DFT results

| Compound | System | Theory | Remark | Initial-state ΔBE(In 1s) vs. the In mean in the defect-free film [eV] | In 1s BE shift (initial state only, same atom, defective minus pristine) [eV] |
|---|---|---|---|---|---|
| amorphous InGaZnO_x (In/Ga/Zn molar ratio 4/1/1) | In atom (with a share of the trapped electrons; neighbours O at 2.17, 2.20, 2.23 and 2.37 Å; nearest metal In at 2.81 Å; 2.63 Å from the defect) at interstitial H (charge -1; as a hydroxyl; nearest metals In at 2.6 Å, In at 2.6 Å, In at 2.7 Å, Ga at 3.1 Å and In at 3.1 Å) | DFT-r2SCAN | not checked against measurements; a learned potential made the glass; metals trap two of the electrons, and in HSE06 such forms are almost never as stable as charge +1; includes a lasting rearrangement of the glass; without the cell's charged background, about 0.2 eV higher per unit of positive charge; with the core hole its sign may differ | 0.88 | 0.98 |